Computed values

With r2SCAN+rVV10, we obtain for CIPS (CuInP2S6) (Cc) a B0 of 34 GPa.
With r²SCAN, we obtain for LaAgIn2 intermetallic (I4/mmm, tetragonal) a B0 of 59 GPa.